Computed values

SrNiAgSi (R3m) | SevenNet-l3i5 (machine-learned potential) | lowest optical-branch frequency at the BZ center (negative for an imaginary mode) 88.93 1/cm